Simulation summary

## ordered Mg3PdAl0.5Ga0.5 [Pmm2], +0.5% [010] uniaxial strain
hybrid DFT (HSE06) results
volume per atom: 19.3 Å³/atom

## Zr3Pt2Si4 [C2/m]
DFT (PBEsol) results
ΔE_f: -1.02 eV/atom

## Cu2Au6In [Immm]
r²SCAN+rVV10 results
remark: doubtful: it includes the strain energy of another functional's geometry
ΔE_f: -0.06 eV/atom

## FeIrNi6 [P4/mmm]
DFT (r2SCAN) results
remark: doubtful
G_VRH: 93.24 GPa
modulus of elasticity (Hill average): 245.6 GPa
stiffness matrix element C11: 373.0 GPa
stiffness matrix element C12: 121.2 GPa
stiffness matrix element C13: 182.4 GPa
stiffness matrix element C33: 298.0 GPa

## CuFeBr2I2 [P1], (010) plane strained biaxially by +2%, remaining dimensions unchanged
hybrid DFT (HSE06) results
hole eff. mass (directional harmonic avg.): 2.569 m_e
highest spin moment of any atom: 3.934 μ_B
E(ε) − E(0): 1.385 meV per atom
average in-plane normal stress (+ tensile, − compressive): 0.278 GPa

## ScV2B6 [P6/mmm]
DFT (r2SCAN) results
bulk modulus B_0: 255 GPa

## ordered Na0.5Li0.5BC [P-6m2], +1% [0001] uniaxial strain
DFT (PBEsol) results
E(ε) − E(0): 0.470 meV per atom
uniaxial stress σ (positive in tension): 2.007 GPa

## HfV2Se6 [C2/m], in the HfPt2Se6 lattice
r²SCAN+rVV10 results
electronic density of states near the Fermi level (within about 0.2 eV): 0.581 states/eV per atom
spin polarization around the Fermi energy: 73.10 %
highest spin moment of any atom: 1.515 μ_B

## Ag7Al3 [C2/m], shear strain of +1.5% between the [001] and [010] directions
DFT (r2SCAN) results
mean nearest-neighbour (NN) spacing: 2.781 Å
minimum distance from Al to its nearest neighbors: 2.768 Å
longest Al–neighbour distance in the first coordination sphere: 2.982 Å

## ST12 Si
DFT (PBEsol) results
calculated energy band gap: 1.00 eV
observed: Si (phase not stated): band gap 1.1 eV (indirect, bulk)

## Mo3GaC2 [P63/mmc], on the lattice of Cr3GaC2
DFT (PBEsol) results
bulk modulus B_0: 540 GPa

## Ti2Nb2MoNi [P4mm], ε_biax = +1.5% in the (110) plane
HISS results
calculated energy band gap: 0.00 eV